Computed values

ScGaAl2Sb4 (No. 123) by SevenNet-0 (machine-learned potential) -> bulk modulus K 55 GPa
MgZn2O3 (Cmc21), +1.5% biaxial strain in the (001) plane by DFT (LDA) -> hole effective mass (harmonic mean over directions) 0.742 m₀
alpha-Ta2C (P-3m1), +1% biaxial strain in the (0001) plane by MS2 -> near-Fermi-level density of states (DOS, window half-width ≈ 0.2 eV) 0.234 states/eV per atom, strain energy per atom 4.677 meV/atom, ⟨σ∥⟩ (tension positive) 5.628 GPa
Zn2PI (No. 156) by MACE-MPA-0+D3(BJ) (machine-learned potential) -> min. optical phonon freq. at Γ (imag. as negative) 29.21 cm^-1
Al2PAs (No. 115), under biaxial strain of +1.2% in the (001) plane by HSE06@PBE -> theoretical smallest direct gap 2.073 eV
ZrNBr, sheet, +1% biaxial strain in its plane by RPBE -> valence band maximum below the vacuum level 6.35 eV
marcasite-type RuP2, uniaxial strain ∥ [100]: +3% by DFT (LDA) (remark: doubtful: the gap is so narrow that the bands may be inverted) -> hole effective mass (harmonic mean over directions) 0.245 m₀
SnGeTe2 (No. 129) by rev-vdW-DF2 -> volumetric mass density 6.211 g/cm³, average nearest-neighbor distance 3.030 angstrom, a-axis lattice constant 5.303 angstrom, lattice parameter c 8.489 angstrom, Te-site bond length averaged over the 4 nearest neighbours 3.030 angstrom
W2S3Se, nanosheet, in-plane εxx = εyy = +2% by PBE0@PBE (remark: doubtful) -> valence band maximum below the vacuum level 6.27 eV
ZnGeN2 (P-6m2) by PBE+D3(BJ) -> a-axis lattice constant 3.254 angstrom, lattice parameter c 5.638 angstrom, volumetric mass density 5.332 g/cm³, average nearest-neighbor distance 1.879 angstrom, minimum distance from N to its nearest neighbors 1.879 angstrom, distance from nitrogen to the furthest atom in its first coordination sphere 1.879 angstrom
TiW (Pm-3m) by LDA (VWN) -> near-Fermi-level density of states (DOS, window half-width ≈ 0.2 eV) 1.692 states/eV per atom, Fermi-surface average of vF 4.433 10⁵ m/s
Ta2CN (No. 12) by DFT-r2SCAN -> heat of formation -0.90 eV per atom
HfTi2N3 (Immm), +2.4% uniaxial strain along [100] by rev-vdW-DF2 -> near-Fermi-level density of states (DOS, window half-width ≈ 0.2 eV) 0.421 states/eV per atom
ScTe (No. 194), uniaxial strain ∥ [0001]: +1% by DFT-r2SCAN (remark: doubtful: the average over energy may be far from the value at the Fermi level itself, and can even change the other way) -> near-Fermi-level density of states (DOS, window half-width ≈ 0.2 eV) 0.625 states/eV per atom
zircon-type ScPO4 by DFT-PBE -> volumetric mass density 3.585 g/cm³, average nearest-neighbor distance 1.659 angstrom, a-axis lattice constant 6.673 angstrom, lattice parameter c 5.822 angstrom, Sc-site bond length averaged over the 8 nearest neighbours 2.227 angstrom [experiment: density = 3.71 g/cm³ (pretulite, calculated from X-ray cell), a = 6.578, c = 5.79 Å (tetragonal)]
TiNbRu2 (No. 225), under 15 GPa by DFT-PBEsol -> volume per atom 14.0 Å^3/atom